| formula | system | functional | minimum Sn–S separation [Å] |
|---|---|---|---|
| one tin atom on free-standing monolayer 1H-WS2 with a vacancy of one tungsten and three of its sulfur neighbours (cut from the upper face) | adsorbed from above | r²SCAN+rVV10 | 2.87 |